Simulation summary

compound, theory, remark, result
P63/mmc Zn(0001) on F-43m NdPdBi(110), r2SCAN+rVV10 with HSE06 band edges, this method failed a lab check: a barrier's change between two metals on one substrate; 4f levels left out, Schottky barrier height for electrons 0.25 eV; Schottky barrier height for holes -0.03 eV
trigonal Ge2Sb2Te5(0001) deposited on hexagonal MnTe(0001), r2SCAN+rVV10 with HSE06 band edges, -, ΔE_v (Ge2Sb2Te5 relative to MnTe) 0.65 eV; ΔE_c (Ge2Sb2Te5 relative to MnTe) -0.09 eV
tetragonal Pt2Si(100) grown on trigonal BaMg2Bi2(10-11), r2SCAN+rVV10, this method failed a lab check: work of separation, work of separation W_sep 1.45 J/m²
monoclinic Cu6Sn5(001) grown on hexagonal TaB2(10-11), r2SCAN+rVV10, -, work of separation W_sep 2.10 J/m²; shortest distance across the interface 2.06 Å; ΔΦ (Cu6Sn5 relative to TaB2) 0.00 eV